Calculations on v$_{Ga}$-Se$_{As}$ in zincblende GaAs (charge 0, spin 1, about Cs symmetry, nucleus: As with 3 Ga at 2.44 to 2.46 Å, with the most spin, mean of 2 alike) with DD-PBE0 on HSE06 geometries (remark: the ground state is unsure) yield an eQV_zz/h at the ⁷⁵As nucleus of 52.4 MHz and a net spin within the atom's Voronoi cell of 0.385 electrons.